Calculations on Ag2CaSiSSe3 [Cm, #8] with PET-OMat-S (machine-learned potential) yield a lowest zone-center optical phonon frequency (negative if imaginary) of 21.42 cm^-1.